DFT results

| Formula | Symmetry | Theory | Remark | ΔHf [eV/atom] |
|---|---|---|---|---|
| PtRh2Ti3 | P4/mmm | SOGGA11 | - | -0.8 |
| ReNi5 | P-62m | PET-OMat-S (machine-learned potential) | - | 0.0 |
| BaSrZn2SiGa | P3m1 | r2SCAN+SOC | - | -0.4 |
| ThSrI6 | R-3 | HSE06 | - | -1.7 |
| Zn3BeS2Se2 | Amm2 | PBEsol | - | -0.8 |
| ZnCuNiSr | R3m | SCAN | - | -0.2 |
| Co2SrAs2 | I4/mmm | SevenNet-l3i5 (machine-learned potential) | - | -0.6 |
| Ge2Si | Fm-3m | rev-vdW-DF2 | - | 0.4 |
| Cu3PtHg2 | P-3m1 | r2SCAN | - | 0.0 |
| La3Sr3P3TeSe2 | Cm | MS2 | doubtful: it includes the strain energy of another functional's geometry | -1.8 |
| ZnZrSi | P-6m2 | r2SCAN | - | -0.6 |
| LiCsS | P63/mmc | PBEsol | - | -1.2 |
| Y3MgO | Pm-3m | LAK | - | -1.3 |
| ZnNi4La | Cmmm | HSE06 | - | -0.3 |
| PbInCuTe3Se | P1 | optB88-vdW | doubtful: it includes the strain energy of another functional's geometry | -0.2 |
| SnMg2S3O | Cm | PBEsol | - | -1.1 |
| Co2In2Ge | P-3m1 | rMS-RPBEl | - | 0.0 |
| NaLiBF5 | C2/c | PET-MAD-S 1.6 (machine-learned potential) | - | -3.1 |
| RbLiZnTe2 | P3m1 | SevenNet-l3i5 (machine-learned potential) | - | -0.8 |
| LiPd2Pt | P4/mmm | r2SCAN | - | -0.3 |
| InIr2W | P4/mmm | r2SCAN | - | -0.2 |
| W4NbTa3 | Cmmm | LDA | doubtful: it includes the strain energy of another functional's geometry | -0.1 |
| Ge2SSe2Te | P3m1 | rVV10 | - | -0.1 |
| CaAs2O6 | P-31m | r2SCAN | - | -2.0 |
| NiVZrSi3 | Amm2 | r2SCAN+rVV10 | doubtful: it includes the strain energy of another functional's geometry | -0.5 |
| Al4AgCaGe2 | R-3m | r2SCAN | - | -0.3 |
| Ga4InPSb4 | R3m | PET-OMat-S (machine-learned potential) | - | -0.1 |
| MoHfSi2C4 | P3m1 | r2SCAN | - | 0.0 |
| PdRh2Si2 | P4/mbm | r2SCAN | - | -0.7 |
| InTlRb2Br4 | P2/m | MACE-MPA-0 (machine-learned potential) | - | -1.4 |
| Ga5PAs2Sb2 | R3m | rVV10 | doubtful: it includes the strain energy of another functional's geometry | -0.2 |
| BiLaCa2O6 | R-3 | SevenNet-l3i5 (machine-learned potential) | - | -2.4 |